First-principles data

film of FeP₂(010) on BaSiN₂(010) by r²SCAN+rVV10 → work of separation (WoS) 0.725 J/m², minimum interfacial distance 3.33 Å, interface dipole 3.46 eV
interface of InₓGa₁₋ₓAs (x = 0.125) with AlₓGa₁₋ₓAs (x = 0.4375), pseudomorphic on AlAs₀.₉₃₇₅P₀.₀₆₂₅(001) by HSE06 with spin–orbit coupling → conduction band lineup (Al₀.₄₃₇₅Ga₀.₅₆₂₅As measured from In₀.₁₂₅Ga₀.₈₇₅As) 0.516 eV, valence band lineup (In₀.₁₂₅Ga₀.₈₇₅As measured from Al₀.₄₃₇₅Ga₀.₅₆₂₅As) 0.310 eV, computed band gap of In₀.₁₂₅Ga₀.₈₇₅As 1.09 eV, computed band gap of Al₀.₄₃₇₅Ga₀.₅₆₂₅As 1.91 eV
R3m GeTe(11-20) on P63/mmc MoSe2(0001) by r²SCAN+rVV10 → work of separation (WoS) 0.292 J/m², minimum interfacial distance 3.54 Å, interface dipole -0.0488 eV
HP3-silicon disulfide by DFT-r2SCAN → enthalpy of formation -0.7 eV/atom; vs expt.: SiS2 (Ibam): formation enthalpy -250.6 kJ/mol (298 K)
PbF₂(111) on Ag₅SbS₄(110) by r²SCAN+rVV10 with HSE06 band edges → valence band lineup (PbF₂ measured from Ag₅SbS₄) -1.87 eV, conduction band lineup (PbF₂ measured from Ag₅SbS₄) 2.08 eV
film of TmMg(111) on MgB₄(001) by r²SCAN+rVV10 → minimum interfacial distance 2.27 Å
Te(101̄0) on AlAs(100) by r²SCAN+rVV10 with HSE06 band edges → valence band lineup (Te measured from AlAs) 0.948 eV, conduction band lineup (Te measured from AlAs) -0.620 eV
GdScO₃(110) on BaSiO₃(001) by r²SCAN+rVV10 with HSE06 band edges (remark: 4f levels left out) → valence band lineup (GdScO₃ measured from BaSiO₃) 1.69 eV, conduction band lineup (GdScO₃ measured from BaSiO₃) 1.51 eV
film of NiSi(111) on LaCuO₂(011̄2) by r²SCAN+rVV10 (remark: this method failed a lab check: work of separation) → work of separation (WoS) 1.54 J/m²
film of W₂C(010) on MgPdF₆(011̄2) by r²SCAN+rVV10 → minimum interfacial distance 2.02 Å, interface dipole -3.23 eV
P-3m1 ZrTe2(0001) on Fm-3m Cs2SnCl6(110) by r²SCAN+rVV10 (remark: this method failed a lab check: work of separation) → work of separation (WoS) 0.147 J/m²
HfSe₃(101) on AlAs(110), lattice match 2 by r²SCAN+rVV10 with HSE06 band edges → valence band lineup (HfSe₃ measured from AlAs) 0.680 eV, conduction band lineup (HfSe₃ measured from AlAs) -0.473 eV